crystal & case & theory & remark & result \\
\hline
reaction Ru(Me-amd)2(CO)2* → Ru(CH3NC(CH3)NCH2)(Me-amd)(CO)2* + H* on Ru(0001) precovered with 3.8 NH per nm² & 1.59 nm² cell, Me-amd: N,N'-dimethylacetamidinate & harmonic transition-state theory on optB88-vdW//rev-vdW-DF2 & the same calculation in rev-vdW-DF2 missed its lab check on clean surfaces' barriers; may be too fast, as any rise to the separated fragments isn't counted & decadic logarithm of the forward rate coefficient in s⁻¹ at 200 °C 7.9; decadic logarithm of the forward rate coefficient in s⁻¹ at 300 °C 8.8; decadic logarithm of the forward rate coefficient in s⁻¹ at 400 °C 9.4; base-10 logarithm of the reaction probability per incident gas molecule at 300 °C, if not blocked by the layer 0.0 \\
the reaction Rh(C2H4)2(acac)* → Rh(C2H4)(acac)* + C2H4* on Rh(211) precovered with 11.2 H per nm² & 1.78 nm² cell, acac: acetylacetonate & harmonic transition-state theory on RPBE//rev-vdW-DF2 & DFT didn't follow the whole path; may be too fast, as any rise to the separated fragments isn't counted; the reactant is unbound in this method, so this means little & decadic logarithm of the forward rate coefficient in s⁻¹ at 200 °C 10.6; decadic logarithm of the forward rate coefficient in s⁻¹ at 300 °C 11.0; decadic logarithm of the forward rate coefficient in s⁻¹ at 400 °C 11.3 \\
the reaction Si2Cl6* → SiCl2SiCl3* + Cl* on Si-terminated NiSi2(111) precovered with 15.6 Ni per nm² & 1.15 nm² cell & harmonic transition-state theory on optB88-vdW//rev-vdW-DF2 & the same calculation in rev-vdW-DF2 missed its lab check on clean surfaces' barriers; the saddle is mainly another motion than the bond's breaking; may be too fast, as any rise to the separated fragments isn't counted & decadic logarithm of the forward rate coefficient in s⁻¹ at 200 °C 10.1; decadic logarithm of the forward rate coefficient in s⁻¹ at 300 °C 10.5; decadic logarithm of the forward rate coefficient in s⁻¹ at 400 °C 10.7; log₁₀ of the surface reaction probability per collision from the gas phase at 300 °C 0.0 \\
reaction Ni(CH3CH(CH2)CH3)Cl* + H* → NiCl* + CH3CH(CH3)CH3* on Al-terminated Ni2Al3(10-11) & - & harmonic transition-state theory on rev-vdW-DF2 & this method missed its lab check on barriers; the path may rise further; only an estimate, as no saddle converged & log10(k$_f$/s⁻¹) at 200 °C, per site at unit coverages 1.9; log10(k$_f$/s⁻¹) at 300 °C, per site at unit coverages 3.8; log10(k$_f$/s⁻¹) at 400 °C, per site at unit coverages 5.2; base-10 logarithm of the per-site reverse rate constant in s⁻¹ at 300 °C and unit coverages 4.6 \\
the reaction CH3C(CH3)N* → CH3C(CH2)N* + H* on Al/Cu-terminated θ-CuAl2(101) & - & harmonic transition-state theory on RPBE//rev-vdW-DF2 & - & decadic logarithm of the forward rate coefficient in s⁻¹ at 200 °C 0.9; decadic logarithm of the forward rate coefficient in s⁻¹ at 300 °C 2.8; decadic logarithm of the forward rate coefficient in s⁻¹ at 400 °C 4.2; base-10 logarithm of the per-site reverse rate constant in s⁻¹ at 300 °C and unit coverages 9.0 \\
reaction Ru(EtCp)2* + H* → Ru(EtCp)* + EtCpH* on Al-terminated RuAl(100) precovered with 13.6 H per nm² & 1.61 nm² cell, EtCpH: 1-ethylcyclopentadiene & harmonic transition-state theory on optB88-vdW//rev-vdW-DF2 & the same calculation in rev-vdW-DF2 missed its lab check on clean surfaces' barriers; only an estimate, as no saddle converged; may be too fast, as any rise to the separated fragments isn't counted & log10(k$_f$/s⁻¹) at 200 °C, per site at unit coverages -5.2; log10(k$_f$/s⁻¹) at 300 °C, per site at unit coverages -2.2; log10(k$_f$/s⁻¹) at 400 °C, per site at unit coverages -0.1 \\
the reaction NiCp(NO)* → Ni(NO)* + (Cp)* on Ni-terminated δ-Ni2Si(100) (axes b < a < c) precovered with 7.6 H per nm² & 1.05 nm² cell & harmonic transition-state theory on RPBE//rev-vdW-DF2 & the layer rearranges into a higher form than its reference, and a lower one may exist; the barrier may be too high, as the path starts above the reactants' lowest state; may be too fast, as any rise to the separated fragments isn't counted & decadic logarithm of the forward rate coefficient in s⁻¹ at 200 °C -6.8; decadic logarithm of the forward rate coefficient in s⁻¹ at 300 °C -3.4; decadic logarithm of the forward rate coefficient in s⁻¹ at 400 °C -1.0 \\
HCO* → CH* + O* on Si-terminated HfSi(210) (b < c < a) & - & harmonic transition-state theory on optB88-vdW//rev-vdW-DF2 & the same calculation in rev-vdW-DF2 missed its lab check on barriers & decadic logarithm of the forward rate coefficient in s⁻¹ at 200 °C 6.6; decadic logarithm of the forward rate coefficient in s⁻¹ at 300 °C 7.7; decadic logarithm of the forward rate coefficient in s⁻¹ at 400 °C 8.5; base-10 logarithm of the per-site reverse rate constant in s⁻¹ at 300 °C and unit coverages -7.0 \\